Computed values

Crystal	Space group	Case	Method	Workfunction [eV]
BaPt$_{2}$AsSb	P2$_{1}$/m, No. 11	(010) facet, 4.6 Å film	PBEsol	3.40